Calculated properties

We ran r2SCAN meta-GGA on CaLaO2 (calcium lanthanum oxide) in No. 141 and found that its minimum plasma frequency over polarization directions is 4.41 eV, its plasma frequency anisotropy ω_p,mid/ω_p,max along the principal axes is 1, its solar absorptivity of a planar surface is 35 %, its visible light transmittance of a film 10 nm thick is 91 %, its localised surface plasmon Q factor (−ε_1/ε_2) for 633 nm light is 4.01 and its power reflection coefficient at 633 nm is 81 %. We ran r2SCAN meta-GGA on In2Ga3O7 (indium gallium oxide) in No. 194 and found that its B_0 is 117 GPa. We ran r2SCAN, for the best-conducting or the mean polarisation on Mg12Ti3CO13N in No. 156 (wavelength: 555, thickness: 200) and found that its energy of the first plasmon for the polarisation of highest conductivity or averaged over polarisations is 1.67 eV. We ran DFT (PBEsol) on Mg2PtAuSnSb in R3m (wavelength: 633, thickness: 10) and found that its CIE 1976 colour parameter b* is -17, its CIE 1976 a,b chroma is 18, its solar absorptivity of a planar surface is 39 %, its visible light transmittance of a film 10 nm thick is 52 %, its hyperbolic bandwidth is 0.00 eV and its variation of reflectance R with polarisation at 633 nm is 7 points. We ran r2SCAN+U on Ni6PtO8 in Fm-3m (temperature: 300) and found that its Γ_4ph/Γ_total of heat-carrying phonons at 300 K (r2SCAN+U, BTE) is 6.4 % and its thermal-conductivity-weighted median phonon mean free path Λ_50 at 300 K (Boltzmann transport, r2SCAN with Hubbard U) is 149.5 nm. We ran r2SCAN meta-GGA on Sr8Be2GeSi5O16(BO3)4 in P2 (remark: without LO-TO splitting) and found that its highest optical phonon frequency at Γ is 1374 cm⁻¹. When ScHfZrN3 in Imm2 is calculated with r2SCAN meta-GGA, the total magnetic moment per atom is 0.00 Bohr magnetons per atom. When the (001) surface of AgCu2TaTe4 in P-42m is calculated with r2SCAN+rVV10 (remark: may be polar), the surface energy is 0.58 J m⁻². When Mn3Fe5O12 (manganese iron oxide) in No. 148 (gap: own, wavelength: 589, thickness: 500) is calculated with r2SCAN+U with independent particles and r2SCAN+U's gap, at long wavelengths, the independent-particle refractive index in the long-wavelength limit is 2.50 and the independent-particle birefringence Δn in the long-wavelength limit is 0.105. When Sc3Zr3TaN8 (scandium zirconium tantalum nitride) in No. 166 is calculated with r2SCAN meta-GGA, the average volume per atom is 12.2 Å³ per atom. We ran r2SCAN+rVV10 on Cs4GeSe4 in P-43n and found that its shear elastic modulus is 5 GPa and its modulus of elasticity is 15 GPa. When the (010) surface of Zn2BeSe3 in Imm2 is calculated with r2SCAN+rVV10, the IP is 6.05 eV. When barium tritelluride (BaTe3) in No. 113 is calculated with r2SCAN meta-GGA, the B_0 is 26 GPa. We ran r2SCAN meta-GGA on CuAlGe2P4 in No. 82 and found that its heat of formation is -0.30 eV/atom. We ran r2SCAN meta-GGA on the Mn-Ag compound MnAg3 in No. 139 and found that its total magnetic moment per atom is 0.00 Bohr magnetons per atom. When dicalcium stannide (Ca2Sn) in No. 139 is calculated with r2SCAN meta-GGA, the mass per unit volume is 3.60 g cm⁻³, the decomposition energy ΔE_d (compound minus competing phases) is 337 meV per atom, the E_coh per atom is 2.90 eV/atom and the D(E_F) is 0.72 per eV per atom. Experimentally, Ca2Sn (Pnma) has a density of 3.47 g/cm³ (single crystal, 273 K). We ran r2SCAN meta-GGA on Ca6Sn2NH in No. 225 (temperature: 600, carriers: holes, doping: 19) and found that its longitudinal modulus M passed to AMSET is 100 GPa. We ran r2SCAN meta-GGA on NaAs in P4/mmm and found that its average volume per atom is 19.7 Å³ per atom. We ran r2SCAN+U on MoBO3 in No. 167 (temperature: 300) (remark: without scattering by spins) and found that its r2SCAN+U Boltzmann-transport lattice thermal conductivity κ_l along the highest-κ direction at 300 K is 39.13 W/(m K), its average lattice thermal conductivity of the isotopically pure crystal at 300 K (BTE, r2SCAN+U) is 40.60 W/(m K), its a-axis lattice thermal conductivity κ_lat at 300 K (r2SCAN+U, phonon BTE) is 39.13 W/(m K), its r2SCAN+U phonon thermal conductivity in the b direction at 300 K from the Boltzmann transport equation is 39.13 W/(m K) and its r²SCAN+U Boltzmann transport lattice thermal conductivity κ_lat along [001] at 300 K is 34.40 W/(m K). We ran r2SCAN+U on Pb2CuGaO4 (lead copper gallium oxide) in No. 14 and found that its total magnetic moment per atom is 0.00 Bohr magnetons per atom. When AuS in P21/c (temperature: 600, bands: hse06, carriers: holes, doping: 19) is calculated with r2SCAN's bands fitted to HSE06's (with spin-orbit coupling), the HSE06+SOC band gap of the bands used is 1.33 eV. When TiGeO4 in Cmmm is calculated with r2SCAN+U, the B_0 is 241 GPa. We ran PBEsol with the coupling to phonons on CoNi3H8 in Pm-3m and found that its electronic heat capacity coefficient γ_el is 7.16 mJ/(mol K²). We ran the bands' velocities (r2SCAN, with PBEsol's spin-orbit correction) on Ni2SnAs (nickel tin arsenide) in No. 59 (spin-orbit: if heavy) and found that its plasma frequency ω_p (r²SCAN, with any spin-orbit correction) is 5.60 eV. We ran vdW-DF-cx on Al4Si (aluminum silicide) in No. 139 and found that its average volume per atom is 15.9 Å³ per atom. When Zn4Sn2SeS3Cl8 in No. 13 is calculated with r2SCAN meta-GGA, the mass per unit volume is 3.36 g cm⁻³, the decomposition energy ΔE_d (compound minus competing phases) is 32 meV per atom and the E_coh per atom is 2.95 eV/atom. We ran HSEsol on ordered Ga0.6Al0.4As in No. 5 and found that its computed band gap is 1.95 eV. Experimentally, Ga0.6Al0.4As (alloy, F-43m) has a band gap of 1.92 eV (film, 296 K, band-edge photoluminescence peak energy, composition by AES). When Al5O6(NO2)(OH)2 in No. 2 is calculated with r2SCAN+rVV10, the average volume per atom is 8.8 Å³ per atom. We ran r2SCAN+rVV10 on Ba3AsN in P63/mmc and found that its heat of formation is -1.07 eV/atom. When a (110)-oriented surface of Fe-Co-Ni compound Fe2CoNi in No. 225 is calculated with r2SCAN meta-GGA, the surface energy is 2.12 J m⁻². When Mg2W3O8 in P213 is calculated with r2SCAN meta-GGA, the total magnetic moment per atom is 0.00 Bohr magnetons per atom. We ran PBEsol+DMFT at 600 K with no U on the anions on super-tetragonal BFO and found that its E(α = 5 μm⁻¹) in DMFT (insulator) is 2.6 eV, its α(633 nm) from DMFT is 0.9 per μm, its DMFT reflectance at 633 nm is 21 %, its computed paramagnetic bandgap E_g in the dynamical mean-field theory optics calculation is 0.7 eV and its share of incident solar energy absorbed by a 200 nm thin film in DMFT is 23 %.